First-principles data

Crystal & Space group & Case & Method & Remark & Result \\
\hline
fluorite-type cobalt disilicide & #225 & +2% biaxial strain parallel to (001) & RPBE & - & lowest optical phonon frequency at Γ (imaginary shown as negative) 293.9 cm-1 \\
ordered Ga$_{0.75}$Al$_{0.25}$ & #139 & at 8 GPa & DFT (LDA) & - & lowest optical phonon frequency at Γ (imaginary shown as negative) 87.96 cm-1 \\
Ta$_4$Ru$_2$N$_3$ & #12 & +0.75% biaxial strain parallel to (001) & DFT-r2SCAN & - & average DOS within approximately ±0.2 eV of the Fermi level 0.544 states/eV per atom; ΔE vs. the undeformed cell 1.578 meV/atom; avg. in-plane stress (+ = tension) 2.993 GPa \\
CsTiCl$_3$ (cesium titanium trichloride) & #194 & -0.5% biaxial strain parallel to (0001) & DFT-PBE & - & V/N 28.4 A^3/atom \\
ordered Zr$_{0.5}$Ti$_{0.5}$O$_2$ & #11 & at 5 GPa & DFT-PBEsol & doubtful & directional harmonic mean hole mass ⟨1/m$_h$*⟩⁻¹ 1.947 m_e \\
Sr$_2$SiMnO$_6$ & #164 & - & DFT-PBEsol & not the ground state & volumetric mass density 4.975 g/cm3; mean NN distance 1.986 Å; lattice parameter a 5.390 Å; c 4.700 Å; ⟨d$_{NN}$⟩ (Si site, 6-fold coordination) 1.796 Å \\
ZrWMo2Se2Te6 & Pm & at 4 GPa & rev-vdW-DF2 & - & lattice parameter a 6.081 Å; unit-cell edge length b 3.416 Å; c 13.38 Å; volumetric mass density 8.307 g/cm3; mean NN distance 2.654 Å; minimum first-shell coordination distance d$_{min}$ of W 2.557 Å \\
Cd$_2$Zn$_3$S$_4$Te & #160 & - & PW91 & - & V/N 24.4 A^3/atom \\
Ge$_2$Ga$_2$Te$_5$ & #164 & - & DFT (LDA) & - & V/N 25.9 A^3/atom \\
Mg$_3$S$_2$Se & #156 & - & DFT-PBEsol & - & calculated electronic band gap 2.73 eV \\
zinc-blende ZnSe & F-43m & -1% biaxial strain in the (001) plane & RPBE & - & ΔE vs. the undeformed cell 0.891 meV/atom; avg. in-plane stress (+ = tension) -0.616 GPa \\
CoC$_2$N$_2$S$_2$ & - & isolated sheet, in-plane strain: +2%, biaxial & DFT-PBE & - & magnetic moment 0.14 Bohr magnetons per atom \\
CsTlCl3 & Fm-3m & -1% uniaxial strain along [110] & rSCAN & - & ΔE vs. the undeformed cell 0.149 meV/atom; uniaxial stress σ (positive in tension) -0.104 GPa \\
ZrTi$_2$VSi$_4$ & #47 & - & PET-OMat-S (machine-learned potential) & - & lowest optical phonon frequency at Γ (imaginary shown as negative) -34.97 cm-1 \\
SiV$_2$MoO$_{10}$ & - & isolated sheet & DFT (LDA) & - & conduction band minimum below the vacuum level 6.62 eV \\
HfMoO$_5$ & #38 & - & CHGNet 0.3.0 (machine-learned potential) & - & V/N 14.6 A^3/atom \\